Simulation summary

When Pt2Ni in I4/mmm, no. 139 is calculated with PBEsol+DMFT, the long-time d-shell moment in the paramagnet (maximum over sites) is 0.372 Bohr magnetons, the maximum short-time (τ = 0) d-shell moment is 1.066 Bohr magnetons and the quasiparticle mass enhancement is 1.455.
We ran HISS on the Tl2MnSnTe4 (100) surface in I-42m, no. 121 (12.6 Å thick) (remark: not the ground state; doubtful: it includes the strain energy of another functional's geometry) and found that its surface energy γ is 0.15 J/m^2.
When a neutral Pd antisite on the In site (Pd_{In}) in SrPd4In in F-43m, no. 216 (periodic cell with 24 atoms) is calculated with WC, the N(E) within ~0.4 eV of E_F is 0.576 states/eV per atom.
We ran DFT-HSE06 on the (100) surface of Zr2Ag3 in P4/nmm (3.5 Å film) and found that its computed bandgap energy is 0.00 eV.
We ran DFT-r2SCAN on DyAgCu3Au in Cm, no. 8 and found that its N(E) within ~0.4 eV of E_F is 0.934 states/eV per atom, its spin polarisation in the vicinity of the Fermi level is -51.78 %, its highest spin moment of any atom is 4.718 Bohr magnetons and its alloy formation enthalpy from the F-43m parent compounds DyAgCu4 and DyAgAu4 is -34.76 meV per atom.
When Hg2SiTe4 in I-42m is calculated with DFT-PBEsol, the Θ_D (elastic) is 141.9 K.
We ran vdW-DF2 on the Sc2Co2Zn (100) surface in Immm, no. 71 (5.9 Å thick) and found that its WF is 3.66 eV.
When the Sc2MnGe2 (100) surface in P4/mbm, no. 127 (6.5 Å thick) is calculated with HISS (remark: not the ground state), the computed bandgap energy is 0.00 eV.